DFT (PBEsol) gives a tellurium substitutional on selenium in MnSe (R-3m, rhombohedral) (1 in 14) a lattice constant a of 3.770 Å, a lattice constant c of 9.179 Å, a mean distance from the doped site to its 6 nearest neighbours of 2.805 Å and a change in volume per atom of 1.304 %. DFT (PBE) predicts that Sn substituting for Bi in NaBiH6 (R-3) (1 in 4) has a lattice constant a of 4.930 Å, a mean distance from the doped site to its 6 nearest neighbours of 1.860 Å and a change in volume per atom of -5.262 %. r2SCAN meta-GGA gives a scandium substitutional on zirconium in ZrNbF6 (Fm-3m, cubic) (1 in 4) a lattice constant a of 8.277 Å, a mean distance from the doped site to its 6 nearest neighbours of 2.063 Å and a change in volume per atom of -1.343 %. DFT (PBEsol) gives Ti2NbN3 (I4/mmm, tetragonal) a lattice constant a of 3.024 Å, a lattice constant c of 12.78 Å, a density of 6.551 g/cm³, a mean distance to the nearest neighbour of 2.094 Å and a shortest distance between two atoms of 2.072 Å. DFT (PBEsol) predicts that a manganese substitutional on iron (site 1 of 2) in Fe6GaBi (P-6m2, hexagonal) (1 in 18) has a lattice constant a of 5.311 Å, a lattice constant c of 4.231 Å, a mean distance from the doped site to its 12 nearest neighbours of 2.626 Å and a change in volume per atom of -0.153 %. DFT (PBE) predicts that S substituting for N (next to 2 Nb and 4 Ta) in Ta3NbN4 (Cmm2) (6.25% S) has a lattice constant a of 5.835 Å, a lattice constant b of 5.956 Å, a lattice constant c of 5.164 Å, a mean distance from the doped site to its 6 nearest neighbours of 2.352 Å and a change in volume per atom of 2.636 %. r2SCAN meta-GGA gives a sodium substitutional on cadmium (next to 4 Br and 2 S) in CdSbS2Br (C2/m, monoclinic) (1 in 6) a lattice constant a of 13.02 Å, a lattice constant b of 3.894 Å, a lattice constant c of 9.943 Å, a mean distance from the doped site to its 6 nearest neighbours of 2.846 Å and a change in volume per atom of -0.259 %. DFT (PBE) gives an antimony substitutional on sulfur (next to 1 Cd and 3 Zn) in CdHgZnS3 (P3m1, trigonal) (8.33% Sb) a lattice constant a of 4.120 Å, a lattice constant c of 10.22 Å, a mean distance from the doped site to its 4 nearest neighbours of 2.678 Å and a change in volume per atom of 2.878 %. DFT (PBEsol) gives a molybdenum substitutional on tungsten in WC-type WN (25% Mo) a lattice constant a of 2.844 Å, a lattice constant c of 2.864 Å, a mean distance from the doped site to its 6 nearest neighbours of 2.189 Å and a change in volume per atom of -0.411 %. DFT (PBEsol) predicts that a zirconium substitutional on gallium in Ga2AlN3 (Immm, orthorhombic) (1 in 10) has a lattice constant a of 2.985 Å, a lattice constant b of 4.208 Å, a lattice constant c of 9.004 Å, a mean distance from the doped site to its 6 nearest neighbours of 2.172 Å and a change in volume per atom of 4.160 %. DFT (PBEsol) predicts that ordered Ga0.75Al0.25P0.5As0.5 (P3m1, trigonal) has a lattice constant a of 3.918 Å and a lattice constant c of 12.90 Å. DFT (PBEsol) gives a (0001) surface slab of TaGe2 (about 9 Å thick) a lattice constant a of 4.944 Å, a lattice constant b of 8.563 Å, a mean distance to the nearest neighbour of 2.607 Å and a height between the outermost atoms of 7.102 Å. DFT (PBE) gives Bi substituting for Pt in a sheet of PtTe2 (1 in 12) a lattice constant a of 4.027 Å, a height between the outermost atoms of 3.125 Å, a mean distance from the doped site to its 6 nearest neighbours of 3.052 Å and a change in area per atom of 0.645 %. DFT (PBE) gives C substituting for N (next to 6 Sc) in Sc5AlN6 (C2/m) (1 in 12) a lattice constant a of 16.42 Å, a lattice constant b of 3.154 Å, a lattice constant c of 5.479 Å, a mean distance from the doped site to its 6 nearest neighbours of 2.267 Å and a change in volume per atom of 0.940 %. Measurements on Bi2Te2S (R-3m) find a = 4.238, c = 29.589 Å (tetradymite) and a density of 7.3 g/cm³ (tetradymite, natural mineral). r2SCAN+D3(BJ) predicts that tetradymite Bi2Te2S has a lattice constant a of 4.255 Å, a lattice constant c of 30.42 Å, a density of 7.366 g/cm³, a mean distance to the nearest neighbour of 3.015 Å and a mean spacing of the layers of 10.14 Å. r2SCAN meta-GGA gives a gallium substitutional on cadmium (site 1 of 5) in ordered Cd0.625Zn0.375S0.5Se0.5 (Cm, monoclinic) (10% Ga) a lattice constant a of 27.07 Å, a lattice constant b of 4.107 Å, a lattice constant c of 7.136 Å, a mean distance from the doped site to its 4 nearest neighbours of 2.395 Å and a change in volume per atom of -0.331 %.